initially bare Cu(100), after adsorbing 11.8 Br per nm², 1.01 nm² cell / r2SCAN+rVV10 (remark: a rebuilt layer, which a real surface needn't reach; from a provisional projection) / initial-state average ICOHP of the back bonds to Cu left unbroken, for surface Cu that gains 2 added Br neighbors -0.89 eV / ICOHP_avg,after of retained Cu–Cu back bonds for surface Cu coordinated by 2 added Br -0.80 eV